CuSeO₃ (P-1) by CHGNet 0.3.0+D3(BJ) (machine-learned potential) (remark: not the ground state) → lowest zone-center optical phonon frequency (negative if imaginary) 79.29 1/cm
SrSnSeO₆ (P312), on the lattice of SrSnTeO6 by DFT (PBEsol) → lowest zone-center optical phonon frequency (negative if imaginary) 106.7 1/cm, mean electronic dielectric constant ε_∞ 3.758, n_∞ (orientational average) 1.939, extraordinary minus ordinary refractive index -0.253
AuAs (gold arsenide) (P4/nmm) by rev-vdW-DF2 → lowest zone-center optical phonon frequency (negative if imaginary) -78.43 1/cm
LiI (lithium iodide) (P-3m1), -1% uniaxial strain along [1-100] by rev-vdW-DF2 → lowest zone-center optical phonon frequency (negative if imaginary) 47.20 1/cm
TiRhAu intermetallic (C2/c) by PET-OMat-S (machine-learned potential) → lowest zone-center optical phonon frequency (negative if imaginary) 63.77 1/cm
MgHfPd intermetallic (P4/nmm) by DFT (PBEsol) → lowest zone-center optical phonon frequency (negative if imaginary) 89.54 1/cm
Li₅PS (P4/mmm), +1.6% uniaxial strain along [001], other dimensions held by r2SCAN meta-GGA → lowest zone-center optical phonon frequency (negative if imaginary) 160.7 1/cm, mean electronic dielectric constant ε_∞ 5.186, n_∞ (orientational average) 2.277, extraordinary minus ordinary refractive index -0.012
MgSnO₃ (magnesium tin oxide) (P2₁/m), -1.5% biaxial strain in the (001) plane by rVV10 → lowest zone-center optical phonon frequency (negative if imaginary) 79.98 1/cm
LaYMn₂Fe₂P₄ (C222) by r2SCAN meta-GGA → lowest zone-center optical phonon frequency (negative if imaginary) 121.3 1/cm
GaAl₄N₂P₃ (I-4m2) by DFT (PBEsol) → lowest zone-center optical phonon frequency (negative if imaginary) 87.37 1/cm
Sc₂HfMn intermetallic (P4/mmm) by r2SCAN meta-GGA (remark: doubtful: it relaxed to a cell whose proportions differ from the given one's by over 8%) → lowest zone-center optical phonon frequency (negative if imaginary) 69.01 1/cm
MgZr₂Ga intermetallic (P4/mmm) by DFT (PBEsol) → lowest zone-center optical phonon frequency (negative if imaginary) 146.6 1/cm, basal-plane ρ_e-ph at room temperature 22.68 μΩ-cm, c-axis ρ_e-ph at room temperature 57.44 μΩ-cm, EPC constant λ 0.520, electronic mean free path ℓ at room temperature 4.315 nm
AgGaTe₂ (silver gallium telluride) (I-42d), +3.6% shear strain between [100] and [001] by r2SCAN meta-GGA → lowest zone-center optical phonon frequency (negative if imaginary) 30.20 1/cm
PdAl₂ intermetallic (P-62m) by MEAM (force field) → lowest zone-center optical phonon frequency (negative if imaginary) 60.12 1/cm
WO3 (Pbcn) by DFT (PBEsol) → lowest zone-center optical phonon frequency (negative if imaginary) 26.49 1/cm
Cd4HgZnS6 (P3m1) by r2SCAN meta-GGA → lowest zone-center optical phonon frequency (negative if imaginary) 21.16 1/cm
ZrSSe (Pmn2₁), on the lattice of TiSSe by r2SCAN+rVV10 → lowest zone-center optical phonon frequency (negative if imaginary) 24.86 1/cm
L12 AlCu₃, at 3 GPa by HSE06 hybrid DFT → lowest zone-center optical phonon frequency (negative if imaginary) 162.2 1/cm
Na₂HgSiS₄ (I-42m), on the lattice of Na2HgSiSe4 by HISS → lowest zone-center optical phonon frequency (negative if imaginary) 50.43 1/cm
CaAgZnSi₂ (calcium silver zinc silicide) (I-4m2), +3% biaxial strain in the (001) plane by PET-OMat-S (machine-learned potential) → lowest zone-center optical phonon frequency (negative if imaginary) 67.47 1/cm
L12 VPt₃, -3% uniaxial strain along [001] by DFT (PBEsol) → lowest zone-center optical phonon frequency (negative if imaginary) 105.7 1/cm
SnGe₄C (I-4m2), at 2 GPa by PET-OMat-S (machine-learned potential) → lowest zone-center optical phonon frequency (negative if imaginary) 51.54 1/cm
Au3Pd2 (I4/mmm) by PET-OMAD-S (machine-learned potential) → lowest zone-center optical phonon frequency (negative if imaginary) 65.77 1/cm
Ag₂TeI₄ (I4/m), -1.6% biaxial strain in the (100) plane by DFT (PBEsol) → lowest zone-center optical phonon frequency (negative if imaginary) 35.30 1/cm
AuGaSe₂ (gold gallium selenide) (I-42d) by PET-MAD-S 1.6 (machine-learned potential) → lowest zone-center optical phonon frequency (negative if imaginary) -30.42 1/cm
3R-AgInO₂, -3% uniaxial strain along [11-20], other dimensions held by HSE06 hybrid DFT → lowest zone-center optical phonon frequency (negative if imaginary) 79.21 1/cm
PdNiGe (palladium nickel germanide) (P4/nmm) by HSE06 hybrid DFT → lowest zone-center optical phonon frequency (negative if imaginary) 105.1 1/cm
Ni₂Ga₂Ge (nickel gallium germanide) (P-3m1) by DFT (PBEsol) → lowest zone-center optical phonon frequency (negative if imaginary) 124.7 1/cm, basal-plane ρ_e-ph at room temperature 8.588 μΩ-cm, c-axis ρ_e-ph at room temperature 17.46 μΩ-cm, EPC constant λ 0.202, electronic mean free path ℓ at room temperature 15.44 nm
AgIn₂AsSe₂ (I-4m2) by DFT (PBEsol) → lowest zone-center optical phonon frequency (negative if imaginary) 30.59 1/cm
LaNiO₃ (lanthanum nickel oxide) (Imma) by r2SCAN meta-GGA → lowest zone-center optical phonon frequency (negative if imaginary) 59.11 1/cm
CaMgZn2In (I-4m2), on the lattice of CaMgZn2Al by DFT (PBEsol) → lowest zone-center optical phonon frequency (negative if imaginary) 95.47 1/cm
AgInTe2 (I-42d), -1.6% biaxial strain in the (100) plane by HSE06 hybrid DFT → lowest zone-center optical phonon frequency (negative if imaginary) 30.62 1/cm